First-principles data

When cubic Cu2Pt (No. 225) is calculated with HSE12s, the calculated Eg is 0.00 eV.
When tetragonal ZrO2 (+1.5% shear deformation between [100] and [001]) is calculated with hybrid DFT (HSE06), the calculated Eg is 5.69 eV. Experimentally, unstrained ZrO2 (tetragonal, P42/nmc) has a band gap of 5.8 eV.